DFT results

Compound  Symmetry  System  Functional  Remark  Result  measured
trigonal AlInN2  P3m1  -  PW91  -  calculated smallest direct gap 0.884 eV  Al0.5In0.5N (alloy, wurtzite, P63mc): optical gap 2.56 eV (film, sputtered on sapphire, degenerate n-type 10^20-10^21 cm-3, Burstein-Moss shifted)
In2AlAsSb2  P3m1  at 6 GPa  r²SCAN+D3(BJ)  -  calculated band gap 0.17 eV  -
tetragonal ScYN2  P4/mmm  +0.8% uniaxial strain along [110]  DFT (PBE)  -  lowest optical phonon at the zone centre (negative if imaginary) -182.3 cm⁻¹  -
hexagonal MoWSe4  P-6m2  -  optB88-vdW  without LO-TO splitting  highest zone-center phonon frequency 337 cm-1  -